Computed values

Calculations on polar o-HfO₂ with 6.25% of the cations replaced by Sn ((001) film, biaxial strain ε = 0%, one quasi-random cation arrangement in a Hf₃₀Sn₂O₆₄ cell) with r²SCAN+rVV10 yield an average effective coordination number of Sn of 6.6, a mean bond length at Sn sites of 2.116 Å, an average effective coordination number of Hf of 6.8, a mean bond length at Hf sites of 2.131 Å, an average effective coordination number of O of 3.4 and a mean bond length at O sites of 2.129 Å.
With r²SCAN+rVV10, we obtain for polar o-Hf₀.₅Zr₀.₅O₂ with 6.25% of the cations replaced by Sn ((111) film, biaxial strain ε = +2%, one quasi-random cation arrangement in a Hf₁₅Zr₁₅Sn₂O₆₄ cell) an average effective coordination number of Sn of 6.0, a mean bond length at Sn sites of 2.093 Å, an average effective coordination number of Hf of 6.6, a mean bond length at Hf sites of 2.137 Å, an average effective coordination number of Zr of 6.6 and a mean bond length at Zr sites of 2.152 Å.